When tricarbonyl(trimethylenemethane)ruthenium adsorbed on a full inhibitor layer of acetone (bound by acetone → C3H5O* + ½ H2; 4.4 per nm²), less one molecule per cell, on clean ruthenium (0001) surface (1.57 nm² cell) is calculated with transition-state theory on optB88-vdW//r2SCAN+rVV10 (remark: not checked against measurements; it binds more strongly between the inhibitors; with estimated vibrations), the Arrhenius activation energy E_a,des for desorption of the intact molecule, T = 250 °C is 0.84 eV, the decadic logarithm of the molecular desorption rate constant in s⁻¹ at 150 °C is 7.5, the decadic logarithm of the molecular desorption rate constant in s⁻¹ at 250 °C is 9.5 and the decadic logarithm of the molecular desorption rate constant in s⁻¹ at 350 °C is 10.7.

We ran transition-state theory on r2SCAN+rVV10 on tricarbonyl(trimethylenemethane)ruthenium adsorbed on a full inhibitor layer of (dimethylamino)trimethylsilane (bound by SiMe3(NMe2) + H* → SiC3H9* + C2H7N; 2.5 per nm²), less one molecule per cell, on α-cristobalite SiO2(101) with 4.9 single silanols per nm² (1.63 nm² cell) (remark: not checked against measurements; with estimated vibrations) and found that its Arrhenius activation energy E_a,des for desorption of the intact molecule, T = 250 °C is 0.64 eV, its log10(A_des / s⁻¹) for molecular desorption at 250 °C is 17.6, its decadic logarithm of the molecular desorption rate constant in s⁻¹ at 150 °C is 9.9, its decadic logarithm of the molecular desorption rate constant in s⁻¹ at 250 °C is 11.4 and its decadic logarithm of the molecular desorption rate constant in s⁻¹ at 350 °C is 12.3.

When HfCl4 adsorbed on a full inhibitor layer of butanethiol (bound by BuSH + OH* → C4H9S* + H2O; 3.8 per nm²), less one molecule per cell, on hydroxylated (-111) surface of monoclinic HfO2 with terminal and bridging OH coverages of 2.3 and 2.3 nm⁻², respectively (1.31 nm² cell) is calculated with transition-state theory on HSE06-D3(BJ)//r2SCAN+rVV10 (remark: not checked against measurements; with estimated vibrations), the Arrhenius activation energy E_a,des for desorption of the intact molecule, T = 250 °C is 2.28 eV, the decadic logarithm of the molecular desorption rate constant in s⁻¹ at 150 °C is -8.7, the decadic logarithm of the molecular desorption rate constant in s⁻¹ at 250 °C is -3.5 and the decadic logarithm of the molecular desorption rate constant in s⁻¹ at 350 °C is 0.0.

When MoCl5 adsorbed on a full inhibitor layer of butylsilane (bound by SiH3(nBu) → SiC4H11* + ½ H2; 4.7 per nm²), less one molecule per cell, on bare W(110) (1.48 nm² cell) is calculated with transition-state theory on optB88-vdW//r2SCAN+rVV10 (remark: not checked against measurements; the adsorbed precursor is ionized, so this holds only at about one per cell; the reference layer relaxed to a lower form; with estimated vibrations), the Arrhenius activation energy E_a,des for desorption of the intact molecule, T = 400 °C is 1.88 eV, the decadic logarithm of the molecular desorption rate constant in s⁻¹ at 250 °C is -1.3, the decadic logarithm of the molecular desorption rate constant in s⁻¹ at 400 °C is 2.8 and the decadic logarithm of the molecular desorption rate constant in s⁻¹ at 550 °C is 5.3.